BEEF-vdW gives tetragonal Cd1 Hg2 Mg1 Te4 (I-4m2, tetragonal) (remark: doubtful: it includes the strain energy of another functional's geometry) a ΔHf of -0.20 eV/atom.

PET-OMAD-S (machine-learned potential) predicts that tetragonal Ga1 In1 N2 Ti6 (P4/mmm, tetragonal) has a ΔHf of -1.06 eV/atom.

PET-OMat-S (machine-learned potential) predicts that orthorhombic Ag3 Cr1 Te4 (Ima2, orthorhombic) has a ΔHf of -0.02 eV/atom.

WC predicts that trigonal Au1 Bi1 Pd2 Sn1 (P3m1, trigonal) has a ΔHf of -0.02 eV/atom.